Calculated properties

formula  symmetry  system  functional  remark  result
aqueous oxidation of the Ge-Ge bond of GeH2(GeH3)-GeH3 (a cluster model of germanium) by peracetic acid with HF  -  3 further explicit waters, etchant at 1 mol/L, its parts already together, one-step oxidation  LC-ωPBE-D3(BJ)/SMD//B3LYP-D4  this method missed its lab check; B3LYP-D4 and ωB97M-V disagree, so the saddle may be misplaced; ωB97M-V's barriers for Ge and SiGe are far above those from measured etch rates  ΔG‡(25 °C, largest rise from reactants or any earlier minimum) 178.9 kJ/mol; log10 of the Eyring rate constant per bond (s⁻¹) at 25 °C and 1 M preassociated etchant -18.5
the reaction RhH(CO)4* → RhH(CO)3* + CO* on Rh(111)  -  -  optB88-vdW//rev-vdW-DF2  the same calculation in rev-vdW-DF2 missed its lab check; a bond is so stretched that an adsorbate may be little more than its pieces; the barrier may be far too high, as the path may not begin at the reactant's lowest pose; it probably has a faster way to split  intrinsic activation energy of the surface step, from the adsorbed reactant 0.28 eV
gaseous Pd(PF3)3⁻  -  doublet, anion of: tris(trifluorophosphine)palladium  ωB97X-D3(BJ)  -  Hirshfeld atomic charge of Pd 0.17 e; Hirshfeld charge on each trifluorophosphine ligand -0.39 e; Hirshfeld Nα − Nβ for the Pd atom 0.18; Hirshfeld spin population on each trifluorophosphine ligand 0.27
bare Mo(110) surface  -  Mo(CO)6 adsorbed on a full inhibitor layer of 1,2,4-triazole (bound by triazole → C2H3N3*; 2.6 per nm²), 1.54 nm² cell, gas at 10 Pa  transition-state theory on optB88-vdW//r2SCAN+rVV10  not checked against measurements; with estimated vibrations  log10(θ) at adsorption-desorption equilibrium for the intact molecule, 250 °C, reactions ignored -6.8
polar orthorhombic (Pca21) ZrO2 with Cd on 9.38% of the cation sites and compensating vacancies on 4.69% of the O sites  -  stress-free, one quasi-random Zr29Cd3O61 cell, single domain, axis 1 the long one and 3 along the polarization as counted from fluorite  HSE06  not checked against measurements; the polar phase is strongly distorted  second-order elastic constant C11 273 GPa; second-order elastic constant C22 370 GPa; second-order elastic constant C33 363 GPa; second-order elastic constant C23 131 GPa; second-order elastic constant C13 86 GPa; second-order elastic constant C12 117 GPa
bare W(110)  -  bis(ethylcyclopentadienyl)ruthenium adsorbed on a full inhibitor layer of trimethoxy(propyl)silane (bound by Si(nPr)(OMe)3 → SiC5H13O2* + CH2O* + ½ H2; 2.0 per nm²), 1.48 nm² cell, gas at 10 Pa  transition-state theory on r2SCAN+rVV10  not checked against measurements; with estimated vibrations  log10(θ) at adsorption-desorption equilibrium for the intact molecule, 250 °C, reactions ignored -5.3
gas-phase dissociation ZnEt(SiMe3)⁻ → ZnEt + SiMe3⁻  -  -  ωB97M-V//ωB97X-D3(BJ)  not checked against measurements; the ion is at best metastable  energy of dissociation at 0 K 1.74 eV
dissociative ionization of gaseous MgBr(NH2) to MgBr⁺ + NH2 + 2e⁻ by electron impact  -  -  r2SCAN-D4//ωB97X-D3(BJ)  not checked against measurements  thermochemical onset at 0 K 10.99 eV
gas-phase dissociation BEt2 → BEt + C2H5  -  -  B2GP-PLYP-D3(BJ)//ωB97X-D3(BJ)  not checked against measurements  bond dissociation energy at 0 K 3.11 eV
2×1-reconstructed Si(001) with all other surface sites terminated by Cl  -  reaction C2H4(g) → C2H4* (addition to dangling bonds; one C atom bonds to each site) at the two atoms of one dimer (bare Si and bare Si), 2.36 nm² cell  transition-state theory on r2SCAN+rVV10  this method missed its lab check on barriers  common logarithm of the rate coefficient in s⁻¹ for reaction from the adsorbed state at T = 400 °C 12.1; common logarithm of the rate coefficient in s⁻¹ for reaction from the adsorbed state at T = 600 °C 12.1; common logarithm of the rate coefficient in s⁻¹ for reaction from the adsorbed state at T = 800 °C 12.2; common logarithm of the rate coefficient in s⁻¹ for reaction from the adsorbed state at T = 1000 °C 12.2
otherwise clean In0.5Ga0.5P(110) surface  -  reaction CH3* + H* → CH4(g) (recombinative desorption) at two bonded surface atoms (Ga-CH3 and P-H), 1.36 nm² cell  transition-state theory on HSE06-D3(BJ)//r2SCAN+rVV10  r2SCAN+rVV10 missed its lab check on barriers; a higher saddle may lie on the way; one random arrangement of the alloy  log10(k/s⁻¹) at 400 °C -0.1; log10(k/s⁻¹) at 550 °C 2.3; log10(k/s⁻¹) at 700 °C 4.0
ordered Hf0.5Zr0.5O2  P-1  sodium-for-hafnium substitution, an ordered alloy  r2SCAN with HSE06 band edges + a polaron self-interaction correction  a charge may not be stable; the host's gap may be too narrow; the carriers probably lie mostly on the host's atoms  (1-/2-) CTL above the VBM 1.44 eV; (1-/2-) CTL below the CBM 3.94 eV; (2-/3-) CTL above the VBM 1.53 eV; (2-/3-) CTL below the CBM 3.85 eV
Br loss from SiBr2I2* to give SiBrI2* and Br* on the Si-terminated (10-11) facet of hexagonal-phase MoSi2  -  -  rev-vdW-DF2  not checked against measurements; the surface itself rearranges  reaction energy with each species adsorbed separately -1.35 eV
amorphous InGaZnO4 cooled from the melt at 3 K/ps  -  In atom (bonded to 5 O at 2.04 to 2.40 Å), defect-free, quenched sample 4  r²SCAN  such values missed their lab check, which had only other elements; a learned potential made the glass  indium-115 quadrupolar coupling C_Q -193 MHz; EFG tensor asymmetry 0.65
cyclic CCCHCHCH adsorbed on Si-terminated TaSi2(10-12)  -  -  r2SCAN+rVV10//rev-vdW-DF2  the same calculation in rev-vdW-DF2 missed its lab check; the surface itself rearranges  formation energy ΔEf with respect to gaseous CH4 and H2 5.97 eV
ruthenium interstitial in amorphous SiBCN with 8% hydrogen  -  charge 0, mean over cells' lowest sites  r²SCAN  this method missed its lab check; the glass is a bond-switching model; the guest binds to a flaw of the glass in some cells  nearest-neighbour distance from Ru 2.02 angstrom